Calculated properties

r2SCAN run on CdPH (Ama2) finished: calculated min. direct gap = 1.08 eV